Simulation summary

B3LYP-D4/C-PCM with no outer waters gives the [Cu(H2PO4)3(H2O)2]⁻ anion in water (square pyramidal, doublet, ligand bound by 3 phosphoryl O, protonated at phosphoryl O ×6; ligand, in any protonation state: phosphate) a shortest bond length from Cu to the ligand's phosphoryl O of 1.952 Å, a longest bond length from Cu to the ligand's phosphoryl O of 2.253 Å, a shortest bond length from Cu to water of 2.016 Å and a longest bond length from Cu to water of 2.047 Å.

CCSD(T)//ωB97X-D3(BJ) predicts that gaseous Ir(NMe2)2 (name: bis(dimethylamido)iridium) (remark: not checked against measurements) has a vertical ionization energy of 7.48 eV, a vertical electron affinity of 1.12 eV, an adiabatic electron affinity of 1.22 eV and an anion vertical detachment energy of 1.18 eV.